Computed values

[transition-state theory on HSE06-D3(BJ)//r2SCAN+rVV10] amorphous HfO₂ with 6.7 OH/nm², reaction O-H* + MoCp2H2 → O-MoH2(C5H5)* + CpH (MoCp2H2 = bis(cyclopentadienyl)dihydridomolybdenum), 1.19 nm² surface unit cell, gas-phase pressure of 10 Pa (remark: r2SCAN+rVV10 missed its lab check on sticking probabilities; one patch of a glass that a learned potential made): log10(k/s⁻¹) from the adsorbed state at 250 °C = -9.8
[optB88-vdW//r2SCAN+rVV10] amorphous SiO₂ with a methylated surface, used as a model of SiOCH, having 2.8 Si-CH₃ and 1.4 OH per square nanometer, Si(NCO)4 adsorbed on a full inhibitor layer of (dimethylamino)trimethylsilane (bound by SiMe3(NMe2) + H* → SiC3H9* + C2H7N; 0.7 per nm²), surface cell area 1.45 nm² (remark: not checked against measurements; one patch of a glass that a learned potential made; the slab may have a lower form): molecular ΔE_ads (negative for binding) = -0.97 eV
[r2SCAN+rVV10] clean copper (111) surface, trichloro(cyclopentadienyl)hafnium adsorbed on a full inhibitor layer of acetic acid (bound by AcOH → C2H3O2* + ½ H2; 6.7 per nm²), surface cell area 1.48 nm²: shortest Cl–H distance between the molecule and an inhibitor (Cl in the molecule, H in the inhibitor) = 2.97 Å, z(Hf, precursor) − z(top heavy atom, undisturbed layer) = 3.9 Å, Bader charge of the adsorbate = 0.01 e
[transition-state theory on optB88-vdW//r2SCAN+rVV10] O-covered TiN(111) (1 ML O in the sites the next N layer would occupy), 1/3 of the O carrying H, HfCl4 adsorbed on a full inhibitor layer of 3-hexyne (bound by hexyne + H* → C6H11*; 3.1 per nm²), 1.62 nm² surface unit cell, gas-phase pressure of 10 Pa (remark: not checked against measurements; with estimated vibrations): log10 θeq of the intact molecule at 250 °C, neglecting reactions = -8.1